Al5W [P6322], randomly placed Al vacancies, 6.2 per 100 lattice sites, or 8% of the Al sites
functional: GGA-PBEsol
remark: many defects may have changed form on relaxing
density of states at the Fermi level: 0.38 states/(eV atom)

single Fe atom on freestanding pristine monolayer 1H-WSe2
functional: RPBE on r2SCAN+rVV10 geometries
remark: the same calculation in r2SCAN+rVV10 missed its lab check
binding energy (at its deepest site, against the free atom, positive if bound): 0.83 eV

freestanding (110)-oriented cubic Fm-3m ZrO2 thin film with a thickness of 3 cation layers, bare surfaces, constrained to its original symmetry
functional: r2SCAN+rVV10
remark: not checked against measurements; keeps its phase only while its symmetry is held
spacing between cation layers 1 and 2 (counted from the surface, mean of both faces): 1.633 Å

non-crystalline SiO2 carrying 4.1 OH per nm² of surface, N atom (in NH2; bonded to 2 H, and to O of the surface; accepting an H bond from O) of reacted NH (turned into NH2 (with H from the slab, on O)), 0.69 nm⁻² coverage
functional: r2SCAN ΔSCF on r2SCAN+rVV10 geometries
remark: its lab check passed, but had no case like this; one small patch, and a learned potential made the glass; the surface is metastable, as it has a lower form; other products may be lower
core-level N 1s binding energy (from the vacuum level of the adsorbate-free surface, calibrated to one measured line): 407.05 eV

P substituting for W at the coincidence interface of tetragonal WSi2(110) with Ti-terminated TiN(111), one solute atom per 0.71 nm², matched at 4:9 surface cells, rotated by 0.2°, TiN strained by 1.2% and 0.4%
functional: r²SCAN
remark: this method missed its lab check; an idealized interface, with no sites tried inside the TiN; the conductor would break within itself first
Rice-Wang change in the work of separation per solute atom (negative if embrittling) (solute on the WSi2 fracture surface): -0.84 eV
change in the work of separation per area (solute on the WSi2 fracture surface): -0.19 J/m²

gaseous SbH2F⁻, doublet, anion of: fluorodihydridoantimony
functional: ωB97X-D3(BJ)
zero-point energy: 0.339 eV

wz-GaN:Zn,Hf with 8.33% Zn and 8.33% Hf as percentages of all cation sites, (0001) growth plane, 0% biaxial strain, one quasi-random Ga40Zn4Hf4N48 simulation cell, free of domain walls
functional: r2SCAN+rVV10
clamped-ion piezoelectric constant e33: -0.90 C/m²
internal-strain part of the piezoelectric constant e33: 2.09 C/m²
clamped-ion elastic constant C33: 431 GPa

non-crystalline In–Ga–Zn oxide with [In]:[Ga]:[Zn] = 3:1:2, O atom (bonded to 2 In and 1 Ga; 3.52 Å from the defect) at an O vacancy (charge +2; the missing O was bonded to 1 In, 1 Ga and 2 Zn; nearest metals Ga at 1.9 Å, In at 2.4 Å, Zn at 2.4 Å, Zn at 2.9 Å and Zn at 3.0 Å)
functional: r²SCAN
remark: not checked against measurements; a learned potential made the glass; includes a lasting rearrangement of the glass; without the cell's charged background, about 0.2 eV higher per unit of positive charge; with the core hole its sign may differ
initial-state O 1s binding-energy shift (relative to its element's mean in the defect-free film): 0.23 eV
initial-state O 1s binding-energy shift (relative to the same atom without the defect): 0.03 eV

SiOₓ glass (x = 1.75, simulated as Si40O70), reaction Si-O + HF → Si-F + H-O of one molecule with one Si-O bond, one typical bond, r = 1.62 Å, θ(Si–O–Si) = 135°, nearest neighbors of attacked Si: 4 O, of leaving O: 2 Si
functional: r2SCAN+rVV10
remark: this method missed its lab check on reaction energies; the glass is a bond-switching model; the attacked bond doesn't fully break
reaction energy (from the free gas and the empty glass, negative if favourable): 0.64 eV

Mo5Si3 [I4/mcm], 0.2 at.% excess Mo
functional: r2SCAN + transition-state theory with r2SCAN vibrations
remark: this method missed its lab check on diffusion in compounds; a lower path may exist
Arrhenius activation energy at 300 °C of the net-transport (not tracer) diffusivity of Mo (along c): 3.66 eV
log10 of the net-transport (not tracer) diffusivity of Mo in cm²/s at 100 °C (along c): -49.6
log10 of the net-transport (not tracer) diffusivity of Mo in cm²/s at 300 °C (along c): -32.3
log10 of the net-transport (not tracer) diffusivity of Mo in cm²/s at 400 °C (along c): -27.5
prefactor of the net-transport (not tracer) diffusivity of Mo (along c): 0.7 cm²/s
activation volume of the net-transport (not tracer) diffusivity of Mo (along c): 0.60 atomic volumes

C2H4 on Al/Ni-terminated NiAl(110) with 6.4 preadsorbed Al(CH3) per nm², supercell area of 0.94 nm²
functional: rev-vdW-DF2
remark: this method missed its lab check on clean surfaces; it binds differently on the clean surface
change in adsorption energy from the clean surface (positive if weaker): 0.35 eV

amorphous ternary oxide containing indium and gallium in a mole ratio of 1 to 5, In atom (neighbours O at 2.06, 2.15, 2.18 and 2.24 Å; nearest metal Ga at 3.04 Å; 3.74 Å from the defect) with the most spin in its sphere at an O vacancy holding one H (charge 0; as H on metal; the missing O was bonded to 3 Ga; nearest metals Ga at 1.8 Å, Ga at 2.1 Å, Ga at 2.3 Å, Ga at 3.2 Å and Ga at 3.3 Å)
functional: LAK on r2SCAN geometries
remark: a learned potential made the glass; it may ionize in a larger cell; this form is never the stable one in HSE06
net s spin on the atom (in its PAW sphere): 0.092 electrons
net p spin on the atom (in its PAW sphere): 0.056 electrons
net d spin on the atom (in its PAW sphere): 0.011 electrons

the aqueous cleavage of the In-As bond of In(OH)2(H2O)-AsH2 (a cluster model of InAs) by HBr, 3 further explicit waters, etchant at 1 mol/L, its parts already together, a path on which the metal first binds the new group
functional: ωB97M-V/SMD//B3LYP-D4
remark: this method missed its lab check; includes the metal's uptake of water; the metal may hold too few waters
Gibbs energy of the product complex relative to the separated reactants (25 °C): -15.7 kJ/mol

HfO2 [Pca21, no. 29], carbon–titanium complex (C_{O}–Ti_{Hf}), lowest-energy configuration for each charge state
functional: HSE
remark: not checked against measurements
lowest principal value of the elastic dipole (positive if it expands the crystal) (charge -2, Fermi level at the valence band top): 1.2 eV
middle principal value of the elastic dipole (positive if it expands the crystal) (charge -2, Fermi level at the valence band top): 6.6 eV
highest principal value of the elastic dipole (positive if it expands the crystal) (charge -2, Fermi level at the valence band top): 10.7 eV

gas-phase dissociative ionization e⁻ + NsBu2 → CH3CH2CH(CH3)N + CH3CHCH2CH3⁺ + 2 e⁻, parent molecule: di-sec-butylaminyl radical
functional: PBE0-D3(BJ)//ωB97X-D3(BJ)
remark: not checked against measurements
thermochemical threshold energy at 0 K: 10.25 eV

non-crystalline In–Ga–Zn oxide with [In]:[Ga]:[Zn] = 5:1:6, O atom (bonded to 4 In; 2.61 Å from the defect) at an O vacancy holding two H (charge 0; as two H on metals; the missing O was bonded to 3 In; nearest metals In at 2.0 Å, In at 2.4 Å, In at 2.5 Å, In at 2.6 Å and In at 3.1 Å)
functional: HSE06 on r2SCAN geometries
remark: such values missed their lab check; a learned potential made the glass; includes a lasting rearrangement of the glass
quadrupole coupling C_Q of ¹⁷O: 2.95 MHz

H-covered Ge(001)-2×1, with its top layer of Si, reaction H* + H* → H2(g) (recombinative desorption) with one atom from each of two neighbouring top atoms that aren't dimerised (SiH-H and SiH-H), 2.56 nm² supercell
functional: rev-vdW-DF2//r2SCAN+rVV10
remark: not checked against measurements
reaction energy (to the separated products): 0.18 eV
reaction energy (to the adsorbed products, before desorption): 0.16 eV
desorption energy of the gaseous product: 0.02 eV

reaction W(C6H6)2* + O* → W(cyclo[CCHCHCHCHCH])(C6H6)* + OH* on W(110)
functional: rev-vdW-DF2
remark: this method missed its lab check
activation barrier from the separately adsorbed reactants: 1.33 eV

electron-impact ion-pair formation of Bi⁺ and H⁻ from gas-phase BiH
functional: PBE0-D3(BJ)//ωB97X-D3(BJ)
remark: not checked against measurements; an atom's spin-orbit lowering may be too small
thermochemical threshold energy at 0 K: 8.96 eV

initially clean Pd(111) after adsorption of 5.1 H atoms per nm², removal of one surface atom as Pd(g), 0.79 nm² supercell
functional: r2SCAN+rVV10
remark: not checked against measurements; an upper bound; its electronic state is in doubt; r2SCAN+rVV10's magnetism here may be an artefact
removal energy (at the easiest site found, with any ligands taken from the surface): 5.51 eV

Ga0.75Sc0.25N (wurtzite), Gd content 2.08% of cation sites, fully relaxed, single Ga35Sc12GdN48 SQS, single domain
functional: r2SCAN+rVV10
remark: not checked against measurements
piezoelectric constant e33: 1.58 C/m²
piezoelectric constant e31: -0.52 C/m²
piezoelectric constant e15: -0.29 C/m²
piezoelectric constant e31,f of a clamped film: -1.26 C/m²

bare Ru(0001), ordered monolayer of the thiol C11H25NS (R-SH → RS* + ½ H2, R = 11-aminoundecyl), 3.97 molecules per nm², 1 per cell
functional: rev-vdW-DF2
number of gauche bonds in the tails: 0 per cell
mean number of bonds to the surface: 3 per molecule
mean bond length from the molecule's S to the surface's Ru: 2.32 Å

amorphous Si3N4 with surface densities of 4.3 NH2 and 4.3 NH per nm², reaction N-H* + Hf(OtBu)4 → N-Hf(OtBu)3* + tBuOH (Hf(OtBu)4 = tetrakis(tert-butoxo)hafnium), surface cell area 2.33 nm²
functional: ωB97M-V//r2SCAN+rVV10
remark: not checked against measurements; its edge-sharing tetrahedra may be unusually reactive; one patch of a glass that a learned potential made; the slab has a lower form
reaction energy (from the separated reactants to the adsorbed products): -1.52 eV
reaction energy (from the separated reactants to the separated products): -0.72 eV
desorption energy of the gaseous product: 0.80 eV

TiTaN2 [I41/amd], Ni migration by the vacancy mechanism, an ordered alloy, on N's site, paired with a vacancy of N
functional: r²SCAN
remark: this method missed its lab check
activation energy of diffusion at a fixed vacancy concentration: 2.55 eV

isolated Ni⁰–Tc⁰ atom pair, most stable electronic state found, E = 0 for the dissociated atoms
functional: scalar-relativistic PBE0
remark: not checked against measurements
interaction energy (0.7 Å apart): 545.1 eV
interaction energy (0.8 Å apart): 307.5 eV
interaction energy (0.9 Å apart): 180.7 eV
interaction energy (1 Å apart): 108.3 eV
interaction energy (1.1 Å apart): 65.08 eV
interaction energy (1.2 Å apart): 38.92 eV

elementary step CH3C(CH2)N* → CH3CN* + CH2* on NiSi(111) with mixed Ni/Si termination
functional: harmonic transition-state theory on r2SCAN+rVV10//rev-vdW-DF2
remark: the same calculation in rev-vdW-DF2 missed its lab check on barriers; the surface itself rearranges
log10 of the forward rate constant in s⁻¹ (200 °C): -3.7
log10 of the forward rate constant in s⁻¹ (300 °C): -0.7
log10 of the forward rate constant in s⁻¹ (400 °C): 1.3
log10 of the backward rate constant in s⁻¹ (300 °C, per site at unit coverages): -1.1

Si(111) covered by 1 ML H (one per top Si atom), etch step (*Si)SiCl3 + HCl(g) → *SiH + SiCl4(g) (HCl breaking the last Si-Si back bond; once the site has reacted with 2 HCl), 1.15 nm² supercell
functional: HSE06-D3(BJ)//r2SCAN+rVV10
remark: not checked against measurements
adsorption energy before reaction (negative if bound): -0.21 eV
reaction energy (from the separated reactants to the separated products, at the best site found): -1.03 eV

low-density amorphous InGaZnO4 (5.53 g/cm³), O atom (bonded to 1 In, 1 Ga and 1 Zn at 1.81 to 2.13 Å), quenched, defect-free, sample ID 4
functional: r2SCAN with semicore states
remark: such values missed their lab check; a learned potential made the glass; the sign means little, as η is near 1
quadrupole coupling C_Q of ¹⁷O: 2.56 MHz

H at an interstitial site in amorphous In-Ga-Zn oxide (In:Ga:Zn = 2:1:3 at. ratio), EF = E_CBM, μ = ½E(H2)
functional: HSE
remark: a learned potential made the glass; not checked against measurements; some of its traps are shallow in r2SCAN, and may ionise in a larger cell
standard deviation over sites of the formation energy (charge -1): 0.42 eV

initially clean Cu(111) after adsorption of 9.1 O atoms per nm², removal of one surface atom as Cu(g), 0.66 nm² supercell
functional: RPBE//r2SCAN+rVV10
remark: not checked against measurements; a rebuilt layer, which a real surface needn't reach; an upper bound
removal energy (at the easiest site found, with any ligands taken from the surface): 3.09 eV

amorphous In-Mg oxide (In:Mg = 5:1)
functional: r²SCAN
remark: a learned potential made the glass; not checked against measurements
mean In-O bond length: 2.183 Å
mean Mg-O bond length: 2.089 Å
mean coordination number of In: 5.54
mean coordination number of Mg: 5.07
mean coordination number of O: 3.86

SiO2 (amorphous) between the (111) faces of two platinum electrodes, O atom (bonded to 2 Si at 1.62 to 1.64 Å with an angle of 132°; 3.7 Å into the amorphous SiO2 from the electrode's outer plane) in a stack
functional: r²SCAN
remark: one small model of the interface; the stack has a lower, rebuilt form
Bader charge of O (ground state): -1.68 e
gain of electrons on the atom with a core hole (in the bands within about 1 eV of the Fermi level): 0.00